## interstitial O near the interface of amorphous HfO2 on amorphous In2O3, 2.4 Å into the amorphous HfO2 from interface 1, bonded to 1 Hf + 2 O at charge +2, bonded to 2 Hf + 2 In at charge -2
HISS results
remark: one site in one model; a metastable level in HSE06; the defect moves or rebonds away from this site; the same calculation in HSE06 missed its lab check
0/-1 CTL referenced to the VBM of amorphous In$_2$O$_3$: 2.64 eV
-1/-2 CTL referenced to the VBM of amorphous In$_2$O$_3$: 1.34 eV